| Compound | Space group | Case | Functional | Longest center-to-vertex distance in the Nb coordination polyhedron [Å] | Mean strain normal to the load axis [%] |
|---|---|---|---|---|---|
| NbSn2 | Fddd | +1.2% uniaxial strain along [001] | DFT-PBEsol | 2.950 | -0.287 |
| Nb1 O8 Ta1 Y2 | P2, No. 3 | +1.5% uniaxial strain along [010] | DFT-PBE | 1.992 | -0.307 |